First-principles data

- Ta2Se3 (P21/m): optB86b-vdW calculated band gap 0.00 eV
- monoclinic BaGe3Te4 (No. 6), +1.5% biaxial strain in the (100) plane, other dimensions held: TASK harmonic average of the effective mass of holes over crystal directions 0.455 mₑ